First-principles data

crystal	space group	theory	result
Sr₃Ge₂N₂	P2₁/m	r2SCAN meta-GGA	magnetic moment per atom 0.0 μB/atom
Y₅CuPb₃(0001) surface	P6₃/mcm	r2SCAN+rVV10	surface energy γ 1.2 J/m2
o'-diphosphorus pentoxide	Pnma	HSE06 hybrid DFT	calculated E_g (direct) 7.44 eV
ZnIn2GeN4	I-42m	HSE06+D3	volume per atom 13 Å3/atom
Ta₂Nb₃B₆(1 3 1) surface	Cmmm	r2SCAN meta-GGA	surface energy γ 2.9 J/m2
LiCu2TaSe4	P-42m	r2SCAN meta-GGA	bulk modulus 23 GPa
KTaWO₆	Ima2	r2SCAN+rVV10	volume per atom 16 Å3/atom
orthorhombic LaInO3	Pnma	G0W0@r2SCAN	calculated E_g,dir − E_g (G0W0, no excitonic effects) 0.00 eV
TiGeSi	Cmcm	r2SCAN+rVV10	rigidity modulus 97 GPa; elastic modulus (E) 233 GPa
InSbTe3	R3m	r2SCAN+rVV10	D_calc 6.40 g/cc; energy above the lowest-energy combination of other phases 18 meV atom⁻¹; atomisation energy per atom 2.85 eV per atom
GaTi₈N₄	I4/m	DFT-LDA	magnetic moment per atom 0.0 μB/atom
TiNbO₄	Cmmm	r2SCAN meta-GGA	bulk modulus 228 GPa